DFT results

Within DFT (r2SCAN), the (10-11) surface of ScZrMnNi3 (R3m) is found to have a surface energy of 1.99 J/m2. Within r2SCAN+U, the (11-1) surface of Y7GaCr8Te8O48 (P-1) (remark: may be polar) is found to have a surface energy of 1.26 J/m2.